{"formula": "AgSeTl", "sg": "Pnma", "xc": "a photodiode's simulation (drift-diffusion, with HSE06's gap and AMSET on r2SCAN's bands)", "photodiode cut-off frequency [GHz]": 2.68, "product of 3 dB bandwidth and QE [GHz]": 2.68, "saturation current density J_sat [A/cm²]": 488.9, "QE at 355 nm [%]": 100}
{"formula": "Be3Pd2Rh", "sg": "P4/mmm", "xc": "r2SCAN meta-GGA", "principal plasma energy ratio ħω_p,mid/ħω_p,max": 1, "solar-weighted absorptance of a planar surface [%]": 40, "visible light transmittance of a film 10 nm thick [%]": 24, "plasmonic figure of merit −ε′/ε″ at 633 nm": 0.10, "R(633 nm) [%]": 56, "polarised reflectance contrast ΔR at 633 nm [points]": 0}
{"formula": "spinel MgO4Rh2", "xc": "r2SCAN meta-GGA", "κ_ph,a (300 K, r2SCAN BTE) [W/m·K]": 55.92, "b-axis lattice thermal conductivity at 300 K from the Boltzmann transport equation with r2SCAN [W/m·K]": 55.92, "κ_ph ∥ c (300 K, BTE, r2SCAN) [W/m·K]": 55.92, "thermal-conductivity-weighted median phonon mean free path at 300 K from r2SCAN BTE calculations [nm]": 206.0, "average LTC at 300 K excluding isotope scattering, from r2SCAN Boltzmann transport calculations [W/m·K]": 56.21, "fractional four-phonon contribution to the inverse lifetime of heat-carrying phonons at 300 K from Boltzmann transport theory at the r2SCAN level [%]": 2.7}
{"formula": "Ca5Ge2N6", "sg": "C2/c", "xc": "r2SCAN meta-GGA", "G [GPa]": 43, "Young's modulus [GPa]": 112}
{"formula": "tetragonal NbRu", "xc": "r2SCAN meta-GGA", "bulk modulus [GPa]": 249}
{"formula": "tetragonal zircon BiO4V", "sg": "I41/amd", "case": "temperature: 300", "xc": "Boltzmann equation in the hybrid HSE06", "phonon ⟨Γ/ω⟩ at 300 K (HSE06, BTE) [%]": 11.36}
{"formula": "SrCu2Si2", "sg": "I4/mmm", "case": "(101) surface", "xc": "DFT (PBEsol)", "WF [eV]": 2.5}
{"formula": "Au9BaZn3", "sg": "C2/m", "xc": "Meep, on r2SCAN", "WGP ER (λ = 365 nm) [dB]": 16.7, "pass-axis transmittance of the wire grid at 365 nm [%]": 61}